{"compound": "Cs2MgTiS4", "space_group": "Fddd", "method": "r2SCAN", "r2SCAN gap without the coupling [eV]": 2.51}
{"compound": "KLaPo₂", "space_group": "R3̄m, No. 166", "method": "r2SCAN", "r2SCAN gap without the coupling [eV]": 1.72}